First-principles data

unpassivated AlN(10-10) surface, etch step *NH + HBr(g) → Br (on 1 Al) + *NH-H (HBr splitting its H-Br bond; once the site has reacted with 1 HBr), in-plane cell area of 0.93 nm² by HSE06-D3(BJ)//r2SCAN+rVV10 -> theoretical gap of the thin slab with its surface states (before the step) 3.73 eV, highest occupied level of the slab (before the step, relative to vacuum) -6.75 eV, lowest unoccupied level of the slab (before the step, relative to vacuum) -3.02 eV, theoretical gap of the thin slab with its surface states (at the transition state) 3.64 eV, theoretical gap of the thin slab with its surface states (with the products adsorbed) 3.99 eV
(2×1) dimer reconstruction of silicon (100) bearing one chemisorbed hydrogen atom on each dimer atom, reaction Si-H* + AlMe2Cl → Si-AlMeCl* + CH4 (ligand exchange on a hydrogen-ended surface), simulation cell of area 1.18 nm² by HSE06-D3(BJ)//r2SCAN+rVV10 (remark: its k-points omit Γ, so the gap may be too wide) -> theoretical gap of the thin slab with its surface states (before the step) 2.12 eV, highest occupied level of the slab (before the step, relative to vacuum) -5.50 eV, lowest unoccupied level of the slab (before the step, relative to vacuum) -3.38 eV, theoretical gap of the thin slab with its surface states (at the transition state) 2.13 eV, theoretical gap of the thin slab with its surface states (after the step, with any gaseous product gone) 2.13 eV, highest occupied level of the slab (after the step, with any gaseous product gone, relative to vacuum) -5.46 eV